Calculated properties

Compound, Symmetry, System, Functional, Remark, Result
Ru7B3, "P6_3mc, hexagonal", "O atom occupying a B lattice site (O_B), on 1 of 12 sublattice sites", r2SCAN, -, electronic density of states near the Fermi level (within about 0.4 eV) 0.813 states/eV per atom
In8P7Sb, "R3m, rhombohedral", "neutral In vacancy defect (Vac_In) (site 7 of 8), calculated in a cell of 48 atoms", r²SCAN+rVV10, doubtful, total magnetization of the cell 0.002 μ_B; maximum local spin moment 0.001 μ_B
CsSnF2Br, "Cm, monoclinic", "(010) surface, 7.1 Å thick film", r2SCAN, doubtful: it includes the strain energy of another functional's geometry, specific surface energy 0.11 J m-2
ScPdSi, "P-6m2, hexagonal", "(11-20) surface, 6.3 Å thick film", HSE06, "doubtful: the cells may differ in a second way, such as a distortion that only some of them made, so their differences needn't come from the stated change", electronic density of states near the Fermi level (within about 0.2 eV) 0.421 states/eV per atom
Ga6Se5S, "Cm, monoclinic", "nanosheet, 1 monolayer", r²SCAN+D3(BJ), doubtful, ionisation energy 6.13 eV
Ge5Si, "R32, rhombohedral", "P atom occupying a Si lattice site (P_Si), on 1 of 8 sublattice sites", r²SCAN+SOC, doubtful: it includes the strain energy of another functional's geometry, energy of substitution 0.56 eV
LaYNi4Sn2, "P-6m2, hexagonal", -, PBEsol, -, electronic density of states near the Fermi level (within about 0.4 eV) 0.694 states/eV per atom
Y2ScZr3N6, "C2/m, monoclinic", -, r2SCAN, -, volume 12.7 Å³/atom
BaAl2Te4, "P4/nbm, tetragonal", "(100) surface, 4.2 Å thick film", LDA, doubtful: it includes the strain energy of another functional's geometry, specific surface energy 0.31 J m-2
Cd3SeTe2, Cc, -, r2SCAN, -, formation energy -0.63 eV per atom
Be2SnSiSb3As, "P1, triclinic", -, PET-MAD-S 1.6 (machine-learned potential), -, volume 24.7 Å³/atom
Ba2PtPdGa6, "R-3m, rhombohedral", "(11-20) surface, 6.5 Å thick film", MACE-MPA-0 (machine-learned potential), -, specific surface energy 0.61 J m-2